First-principles data

Crystal; Method; Remark; Additional surface stress [N/m]
−1.7% strained Si(111) with a mixed 2:1 OH/H termination; PBEsol; counted from the hydrogen-terminated face; 0.216
Si-terminated (111) surface of zinc-blende SiC with coverages θ_H = 2/3 and θ_NH2 = 1/3; our DFT code (LDA); counted from the hydrogen-terminated face; 0.000492
Cl on strained Si(111) (ε = −2%); our DFT code (LDA); counted from the hydrogen-terminated face; -0.108
⅓ CH3 + ⅓ CN + ⅓ P on Si(111) at −0.5% strain; VASP (PBE); counted from the hydrogen-terminated face; 2.07
⅓ F + ⅓ H + ⅓ N on diamond (111); VASP (PBE); counted from the hydrogen-terminated face; 5.47
Si-polar (111) surface of zinc-blende SiC with CN on two-thirds of the sites and CH3 on the remaining third; VASP (PBE); counted from the hydrogen-terminated face; -4.27
diamond (111) terminated with ⅓ ML each of F, H and NC under −1% strain; our DFT code (LDA); counted from the hydrogen-terminated face; -2.28
Cl adsorbed on the Si-terminated 3C-SiC(111) surface; PBEsol; counted from the hydrogen-terminated face; -4.57
⅓ Br + ⅓ Cl + ⅓ NC on Si(111) at +3% strain; our DFT code (LDA); counted from the hydrogen-terminated face; 0.0250
(2/3 CN + 1/3 As)/3C-SiC(111) (C face, ε = −2.3%); PBEsol; counted from the hydrogen-terminated face; -6.07
⅔ CN + ⅓ Sb on the Si face of 3C-SiC(111) at −3% strain; our DFT code (LDA); counted from the hydrogen-terminated face; -5.53